formula, case, functional, remark, result
dissociation AlH(acac)* → AlH* + acac* on the Al/Co-terminated CoAl(110) surface, acac: acetylacetonate, harmonic transition-state theory on optB88-vdW//rev-vdW-DF2, the same calculation in rev-vdW-DF2 missed its lab check on barriers; a much lower path may exist; an earlier saddle may be higher, "200 °C forward rate constant, log10(k/s⁻¹) -8.6; 300 °C forward rate constant, log10(k/s⁻¹) -5.0; 400 °C forward rate constant, log10(k/s⁻¹) -2.5; log10 of the reverse rate constant in s⁻¹ at 300 °C, per site at unit coverages 6.4"
dissociation of adsorbed SiH3SiH2SiH2 into adsorbed SiH2SiH2 and adsorbed SiH3 on the Ru/Si-terminated (110) surface of CsCl-type RuSi, -, harmonic transition-state theory on r²SCAN+rVV10//rev-vdW-DF2, the same calculation in rev-vdW-DF2 missed its lab check on barriers; an adsorbate has partly split; the saddle has no imaginary mode on a rigid slab; an earlier saddle may be higher; further bonds break past the saddle, "200 °C forward rate constant, log10(k/s⁻¹) 1.4; 300 °C forward rate constant, log10(k/s⁻¹) 3.3; 400 °C forward rate constant, log10(k/s⁻¹) 4.7"
surface reaction CF3C(O)CC(CF3)O_ads → CC(CF3)O_ads + CF3CO_ads over Ir(111), -, harmonic transition-state theory on optB88-vdW//rev-vdW-DF2, the same calculation in rev-vdW-DF2 missed its lab check on barriers, "200 °C forward rate constant, log10(k/s⁻¹) 5.9; 300 °C forward rate constant, log10(k/s⁻¹) 7.1; 400 °C forward rate constant, log10(k/s⁻¹) 7.9; log10 of the reverse rate constant in s⁻¹ at 300 °C, per site at unit coverages 5.3"
the reaction cyclo[CH2CH2CHCHCH]* → CpH* + H* on Al/Sc-terminated Al3Sc(111), -, harmonic transition-state theory on RPBE//rev-vdW-DF2, -, "200 °C forward rate constant, log10(k/s⁻¹) 7.2; 300 °C forward rate constant, log10(k/s⁻¹) 8.1; 400 °C forward rate constant, log10(k/s⁻¹) 8.7; log10 of the reverse rate constant in s⁻¹ at 300 °C, per site at unit coverages 7.6"
the reaction MoO((CH3)3CN)* → MoO* + (CH3)3CN* on Mo(321), -, harmonic transition-state theory on optB88-vdW//rev-vdW-DF2, the same calculation in rev-vdW-DF2 missed its lab check on barriers, "200 °C forward rate constant, log10(k/s⁻¹) 5.3; 300 °C forward rate constant, log10(k/s⁻¹) 6.7; 400 °C forward rate constant, log10(k/s⁻¹) 7.6; log10 of the reverse rate constant in s⁻¹ at 300 °C, per site at unit coverages 6.4"
surface reaction N(CH3)2(ads) + O(ads) → CH3NCH2(ads) + OH(ads) on Ru(0001), -, harmonic transition-state theory on optB88-vdW//rev-vdW-DF2, the same calculation in rev-vdW-DF2 missed its lab check on barriers, "200 °C forward rate constant per site at unit coverages, log10(k/s⁻¹) -1.5; 300 °C forward rate constant per site at unit coverages, log10(k/s⁻¹) 1.0; 400 °C forward rate constant per site at unit coverages, log10(k/s⁻¹) 2.7; log10 of the reverse rate constant in s⁻¹ at 300 °C, per site at unit coverages 4.1"
Al(C2H5)Cl2_ad → Al(C2H5)Cl_ad + Cl_ad on Al-terminated γ-TiAl (110), -, harmonic transition-state theory on RPBE//rev-vdW-DF2, -, "200 °C forward rate constant, log10(k/s⁻¹) 10.0; 300 °C forward rate constant, log10(k/s⁻¹) 10.5; 400 °C forward rate constant, log10(k/s⁻¹) 10.8; log10 of the reverse rate constant in s⁻¹ at 300 °C, per site at unit coverages 11.6; log10 of the reaction probability per incident gas molecule at 300 °C 0.0"
the reaction PH3* → PH2* + H* on Mo/N-terminated β-Mo2N(001), -, harmonic transition-state theory on RPBE//rev-vdW-DF2, the saddle is mainly another motion than the bond's breaking, "200 °C forward rate constant, log10(k/s⁻¹) 10.2; 300 °C forward rate constant, log10(k/s⁻¹) 10.5; 400 °C forward rate constant, log10(k/s⁻¹) 10.6; log10 of the reverse rate constant in s⁻¹ at 300 °C, per site at unit coverages 3.9; log10 of the reaction probability per incident gas molecule at 300 °C -0.1"
Si2H6* → 2 SiH3* on Cl-precovered Rh(111) (6.0 Cl/nm²), slab area 1.01 × 10⁻¹⁴ cm² per cell, harmonic transition-state theory on RPBE//rev-vdW-DF2, "it may split as it lands; the path may rise further; only an estimate, as no saddle converged; further bonds break past the saddle; the reactant is unbound in this method, so this means little", "200 °C forward rate constant, log10(k/s⁻¹) 12.1; 300 °C forward rate constant, log10(k/s⁻¹) 12.1; 400 °C forward rate constant, log10(k/s⁻¹) 12.1"
surface step Ta(CH3)3Cl* + Al(CH3)2Cl2* → Ta(CH3)4Cl* + Al(CH3)Cl2* on the aluminum-terminated (110) face of Al3Ta, -, harmonic transition-state theory on RPBE//rev-vdW-DF2, "the saddle is only one stage's, and another may be higher; DFT didn't follow the whole path", "200 °C forward rate constant per site at unit coverages, log10(k/s⁻¹) -12.4; 300 °C forward rate constant per site at unit coverages, log10(k/s⁻¹) -8.3; 400 °C forward rate constant per site at unit coverages, log10(k/s⁻¹) -5.4; log10 of the reverse rate constant in s⁻¹ at 300 °C, per site at unit coverages 1.9"
ligand-loss step Al(N(CH3)2)3Cl(ad) → Al(N(CH3)2)2Cl(ad) + N(CH3)2(ad) on the Al/Rh-terminated RhAl(110) slab, -, harmonic transition-state theory on r²SCAN+rVV10//rev-vdW-DF2, "the same calculation in rev-vdW-DF2 missed its lab check on barriers; the barrier may be too low, as DFT didn't follow the whole path", "200 °C forward rate constant, log10(k/s⁻¹) 5.6; 300 °C forward rate constant, log10(k/s⁻¹) 6.9; 400 °C forward rate constant, log10(k/s⁻¹) 7.7; log10 of the reverse rate constant in s⁻¹ at 300 °C, per site at unit coverages 2.9"
surface reaction AlH3(ads) + CuCl(ads) → AlH3Cl(ads) + Cu(ads) on Al-terminated θ-CuAl2(001), -, harmonic transition-state theory on rev-vdW-DF2, "this method missed its lab check on barriers; the saddle is only one stage's, and another may be higher; DFT didn't follow the whole path", "200 °C forward rate constant per site at unit coverages, log10(k/s⁻¹) 9.0; 300 °C forward rate constant per site at unit coverages, log10(k/s⁻¹) 9.8; 400 °C forward rate constant per site at unit coverages, log10(k/s⁻¹) 10.3"
bond scission in adsorbed SiBrCl yielding SiBr* + Cl* on the Si/Ti-terminated (131) plane of the C54 polymorph of TiSi2 (Miller indices for a < b < c), -, harmonic transition-state theory on r²SCAN+rVV10//rev-vdW-DF2, the same calculation in rev-vdW-DF2 missed its lab check on barriers, "200 °C forward rate constant, log10(k/s⁻¹) 9.0; 300 °C forward rate constant, log10(k/s⁻¹) 9.9; 400 °C forward rate constant, log10(k/s⁻¹) 10.6"
reaction AlH2(Me-amd)* → AlH2* + Me-amd* on Al-terminated RuAl(100), "Me-amd: N,N'-dimethylacetamidinate", harmonic transition-state theory on optB88-vdW//rev-vdW-DF2, the same calculation in rev-vdW-DF2 missed its lab check on barriers; the saddle is mainly another motion than the bond's breaking, "200 °C forward rate constant, log10(k/s⁻¹) 7.0; 300 °C forward rate constant, log10(k/s⁻¹) 8.0; 400 °C forward rate constant, log10(k/s⁻¹) 8.7; log10 of the reverse rate constant in s⁻¹ at 300 °C, per site at unit coverages 7.4; log10 of the reaction probability per incident gas molecule at 300 °C 0.0"
the reaction cyclo[CH(SiH3)CHCHCHCH]* → cyclo[CH(SiH2)CHCHCHCH]* + H* on Si-terminated CoSi2(111), -, harmonic transition-state theory on RPBE//rev-vdW-DF2, "DFT didn't follow the whole path; the reactant is unbound in this method, so this means little", "200 °C forward rate constant, log10(k/s⁻¹) 5.6; 300 °C forward rate constant, log10(k/s⁻¹) 6.9; 400 °C forward rate constant, log10(k/s⁻¹) 7.8"
elementary step chain-C6* → CCCCC* + C* on Mo3Si(110) (Si termination), chain-C6: a chain of bare carbon atoms, harmonic transition-state theory on rev-vdW-DF2, this method missed its lab check on barriers, "200 °C forward rate constant, log10(k/s⁻¹) 2.7; 300 °C forward rate constant, log10(k/s⁻¹) 4.6; 400 °C forward rate constant, log10(k/s⁻¹) 6.0; log10 of the reverse rate constant in s⁻¹ at 300 °C, per site at unit coverages 8.5"
reaction Ti(Cp)* + H* → Ti* + CpH* on N/Ti-terminated TiN(100), -, harmonic transition-state theory on RPBE//rev-vdW-DF2, a lower minimum lies just before the saddle, "200 °C forward rate constant per site at unit coverages, log10(k/s⁻¹) -15.6; 300 °C forward rate constant per site at unit coverages, log10(k/s⁻¹) -10.7; 400 °C forward rate constant per site at unit coverages, log10(k/s⁻¹) -7.2"
the reaction SiH* → H* + Si* on Si-terminated NiSi2(111), -, harmonic transition-state theory on rev-vdW-DF2, "this method missed its lab check on barriers; no saddle, and the path may rise further", "200 °C forward rate constant, log10(k/s⁻¹) 11.8; 300 °C forward rate constant, log10(k/s⁻¹) 12.0; 400 °C forward rate constant, log10(k/s⁻¹) 12.2; log10 of the reverse rate constant in s⁻¹ at 300 °C, per site at unit coverages 9.8"
elementary step SiH3OC(CH3)(CHC(CH3)(O))* → acac* + SiH3* over the Co/Si-terminated CoSi(100) slab, acac: acetylacetonate, harmonic transition-state theory on r²SCAN+rVV10//rev-vdW-DF2, "the same calculation in rev-vdW-DF2 missed its lab check on barriers; a lower, chelated state may have been missed; it probably has a faster way to split; the slab's lower magnetic state isn't used", "200 °C forward rate constant, log10(k/s⁻¹) 0.4; 300 °C forward rate constant, log10(k/s⁻¹) 2.5; 400 °C forward rate constant, log10(k/s⁻¹) 4.0"
the reaction I2* → 2 I* on Si-terminated IrSi(011) (axes b < a < c), -, harmonic transition-state theory on rev-vdW-DF2, this method missed its lab check on barriers; the saddle is mainly another motion than the bond's breaking, "200 °C forward rate constant, log10(k/s⁻¹) 12.0; 300 °C forward rate constant, log10(k/s⁻¹) 12.0; 400 °C forward rate constant, log10(k/s⁻¹) 12.1; log10 of the reverse rate constant in s⁻¹ at 300 °C, per site at unit coverages -3.2; log10 of the reaction probability per incident gas molecule at 300 °C 0.0"
reaction Si(CH3)(N(C(CH3)(NCH3))(CH3))* → Me-amd* + SiCH3* on Cu(111), "Me-amd: N,N'-dimethylacetamidinate", harmonic transition-state theory on RPBE//rev-vdW-DF2, -, "200 °C forward rate constant, log10(k/s⁻¹) 6.7; 300 °C forward rate constant, log10(k/s⁻¹) 7.7; 400 °C forward rate constant, log10(k/s⁻¹) 8.4; log10 of the reverse rate constant in s⁻¹ at 300 °C, per site at unit coverages 8.0"
"H atom transfer from adsorbed SiH3Br to the Si-terminated Mo5Si3(110) surface, leaving SiH2Br*", -, harmonic transition-state theory on optB88-vdW//rev-vdW-DF2, "the same calculation in rev-vdW-DF2 missed its lab check on barriers; the barrier may be too low, as DFT didn't follow the whole path; it probably has a faster way to split", "200 °C forward rate constant, log10(k/s⁻¹) 12.7; 300 °C forward rate constant, log10(k/s⁻¹) 12.7; 400 °C forward rate constant, log10(k/s⁻¹) 12.7; log10 of the reverse rate constant in s⁻¹ at 300 °C, per site at unit coverages 5.9; log10 of the reaction probability per incident gas molecule at 300 °C 0.0"
"loss of one I atom from adsorbed SiCl2I to the Ni/Si-terminated NiSi(111) surface, leaving SiCl2* and I*", -, harmonic transition-state theory on RPBE//rev-vdW-DF2, -, "200 °C forward rate constant, log10(k/s⁻¹) 11.3; 300 °C forward rate constant, log10(k/s⁻¹) 11.5; 400 °C forward rate constant, log10(k/s⁻¹) 11.7; log10 of the reverse rate constant in s⁻¹ at 300 °C, per site at unit coverages 5.1"
reaction CH* → C* + H* on Si-terminated hexagonal MoSi2(10-11), -, harmonic transition-state theory on rev-vdW-DF2, this method missed its lab check on barriers, "200 °C forward rate constant, log10(k/s⁻¹) -2.3; 300 °C forward rate constant, log10(k/s⁻¹) 0.4; 400 °C forward rate constant, log10(k/s⁻¹) 2.4; log10 of the reverse rate constant in s⁻¹ at 300 °C, per site at unit coverages 1.1"
reaction Si2H6* + Br* → SiH3SiH2* + HBr* on Si-terminated ZrSi2(021) (axes c < a < b), -, harmonic transition-state theory on rev-vdW-DF2, "this method missed its lab check on barriers; a pose with a barely broken bond is lower; probably too high; only an estimate, as no saddle converged", "200 °C forward rate constant per site at unit coverages, log10(k/s⁻¹) 3.5; 300 °C forward rate constant per site at unit coverages, log10(k/s⁻¹) 5.3; 400 °C forward rate constant per site at unit coverages, log10(k/s⁻¹) 6.6"
the reaction TiI4* + SiI3* → TiI3* + SiI4* on Si-terminated TiSi(210) (axes b < c < a), -, harmonic transition-state theory on rev-vdW-DF2, "this method missed its lab check on barriers; an adsorbate has partly split; close to its periodic image, so may depend on the cell's size; a lower path, on which other bonds change too, may exist; a much lower path may exist", "200 °C forward rate constant per site at unit coverages, log10(k/s⁻¹) -14.5; 300 °C forward rate constant per site at unit coverages, log10(k/s⁻¹) -9.9; 400 °C forward rate constant per site at unit coverages, log10(k/s⁻¹) -6.6; log10 of the reverse rate constant in s⁻¹ at 300 °C, per site at unit coverages -9.4"
TaNCl4* decomposition to TaCl4* + N* on the N termination of ε-TaN(10-11), -, harmonic transition-state theory on r²SCAN+rVV10//rev-vdW-DF2, "the same calculation in rev-vdW-DF2 missed its lab check on barriers; the barrier may be far too high, as the path may not begin at the reactant's lowest pose; only an estimate, as no saddle converged", "200 °C forward rate constant, log10(k/s⁻¹) 5.7; 300 °C forward rate constant, log10(k/s⁻¹) 6.7; 400 °C forward rate constant, log10(k/s⁻¹) 7.4; log10 of the reverse rate constant in s⁻¹ at 300 °C, per site at unit coverages -1.5"